Calculated properties

## Hf2Sb3Te [Cm]
r²SCAN, intrinsic part, bands filled at 300 K results
spin Hall conductivity in r2SCAN with the spin along its own flow: 180 ħ/e S/cm
spin Hall conductivity in r2SCAN: -31 ħ/e S/cm

## W₃CoB₃ [Cmcm, #63]
r²SCAN, intrinsic part, bands filled at 300 K results
spin Hall conductivity in r2SCAN with the spin along its own flow: 162 ħ/e S/cm
spin Hall conductivity in r2SCAN: -883 ħ/e S/cm

## MgAuGa [P-62m, #189]
r²SCAN, intrinsic part, bands filled at 300 K results
spin Hall conductivity in r2SCAN with the spin along its own flow: 129 ħ/e S/cm
spin Hall conductivity in r2SCAN: 349 ħ/e S/cm

## Os2Be2Al [P4/mbm]
r²SCAN, intrinsic part, bands filled at 300 K results
remark: without its moments
spin Hall conductivity in r2SCAN with the spin along its own flow: 157 ħ/e S/cm
spin Hall conductivity in r2SCAN: 100 ħ/e S/cm

## Ba₃Bi₅ [Fdd2, #43]
r²SCAN, intrinsic part, bands filled at 300 K results
spin Hall conductivity in r2SCAN with the spin along its own flow: 242 ħ/e S/cm
spin Hall conductivity in r2SCAN: 118 ħ/e S/cm

## La5SbTe4 [I4/mmm]
r²SCAN, intrinsic part, bands filled at 300 K results
spin Hall conductivity in r2SCAN with the spin along its own flow: 35 ħ/e S/cm
spin Hall conductivity in r2SCAN: -77 ħ/e S/cm

## 1T-HfTe2 [P-3m1]
r²SCAN, intrinsic part, bands filled at 300 K results
spin Hall conductivity in r2SCAN with the spin along its own flow: 66 ħ/e S/cm
spin Hall conductivity in r2SCAN: -21 ħ/e S/cm

## TiZn₂Al [P4/mmm, #123]
r²SCAN, intrinsic part, bands filled at 300 K results
remark: two meshes differ by 28
spin Hall conductivity in r2SCAN with the spin along its own flow: 8 ħ/e S/cm

## Ta₄C₃ [R3m, #160]
r²SCAN, intrinsic part, bands filled at 300 K results
spin Hall conductivity in r2SCAN with the spin along its own flow: 240 ħ/e S/cm
spin Hall conductivity in r2SCAN: -329 ħ/e S/cm

## W₃NiB₃ [Cmcm, #63]
r²SCAN, intrinsic part, bands filled at 300 K results
spin Hall conductivity in r2SCAN with the spin along its own flow: 263 ħ/e S/cm
spin Hall conductivity in r2SCAN: -620 ħ/e S/cm

## NaSn₃Te₄ [Cmmm, #65]
r²SCAN, intrinsic part, bands filled at 300 K results
spin Hall conductivity in r2SCAN with the spin along its own flow: 169 ħ/e S/cm
spin Hall conductivity in r2SCAN: 151 ħ/e S/cm

## Zr₃O [R-3c, #167]
r²SCAN, intrinsic part, bands filled at 300 K results
remark: two meshes differ by 10
spin Hall conductivity in r2SCAN with the spin along its own flow: 6 ħ/e S/cm

## NiPdGe₂ [P2₁/m, #11]
r²SCAN, intrinsic part, bands filled at 300 K results
spin Hall conductivity in r2SCAN with the spin along its own flow: 54 ħ/e S/cm
spin Hall conductivity in r2SCAN: 96 ħ/e S/cm

## Y₃Pd₃Ga₈ [Immm, #71]
r²SCAN, intrinsic part, bands filled at 300 K results
spin Hall conductivity in r2SCAN with the spin along its own flow: 64 ħ/e S/cm
spin Hall conductivity in r2SCAN: -17 ħ/e S/cm

## Hf₂Ge [I4/mcm, #140]
r²SCAN, intrinsic part, bands filled at 300 K results
spin Hall conductivity in r2SCAN with the spin along its own flow: 97 ħ/e S/cm
spin Hall conductivity in r2SCAN: -233 ħ/e S/cm

## CaIr₂GaSi [P4/nmm, #129]
r²SCAN, intrinsic part, bands filled at 300 K results
spin Hall conductivity in r2SCAN with the spin along its own flow: 170 ħ/e S/cm
spin Hall conductivity in r2SCAN: 553 ħ/e S/cm

## ZrTaN [P4/nmm]
r²SCAN, intrinsic part, bands filled at 300 K results
remark: two meshes differ by 15
spin Hall conductivity in r2SCAN with the spin along its own flow: 30 ħ/e S/cm

## Hf5Sn3C [P63/mcm]
r²SCAN, intrinsic part, bands filled at 300 K results
spin Hall conductivity in r2SCAN with the spin along its own flow: 193 ħ/e S/cm
spin Hall conductivity in r2SCAN: -330 ħ/e S/cm

## TaBSe [R-3m, #166]
r²SCAN, intrinsic part, bands filled at 300 K results
spin Hall conductivity in r2SCAN with the spin along its own flow: 402 ħ/e S/cm
spin Hall conductivity in r2SCAN: -305 ħ/e S/cm

## Hf₅Bi₄ [I4/m, #87]
r²SCAN, intrinsic part, bands filled at 300 K results
remark: without its moments
spin Hall conductivity in r2SCAN with the spin along its own flow: 174 ħ/e S/cm
spin Hall conductivity in r2SCAN: -376 ħ/e S/cm

## alpha-tantalum hemicarbide
r²SCAN, intrinsic part, bands filled at 300 K results
spin Hall conductivity in r2SCAN with the spin along its own flow: 78 ħ/e S/cm
spin Hall conductivity in r2SCAN: -1181 ħ/e S/cm

## Th₃IrTe₂ [C2/m, #12]
r²SCAN, intrinsic part, bands filled at 300 K results
spin Hall conductivity in r2SCAN with the spin along its own flow: 202 ħ/e S/cm
spin Hall conductivity in r2SCAN: -280 ħ/e S/cm

## HfTiZnN [Cmcm, #63]
r²SCAN, intrinsic part, bands filled at 300 K results
spin Hall conductivity in r2SCAN with the spin along its own flow: 89 ħ/e S/cm
spin Hall conductivity in r2SCAN: -207 ħ/e S/cm

## Pt₄B [P4/nmm, #129]
r²SCAN, intrinsic part, bands filled at 300 K results
spin Hall conductivity in r2SCAN with the spin along its own flow: 208 ħ/e S/cm
spin Hall conductivity in r2SCAN: 616 ħ/e S/cm